Computed values

* defect-pyrochlore-type RbNbO$_{3}$, fully relaxed: r²SCAN+rVV10 (remark: not checked against measurements; the perovskite cell is probably only metastable; the defect-pyrochlore cell's phonons weren't tested) energy relative to the perovskite phase 131.3 meV per formula unit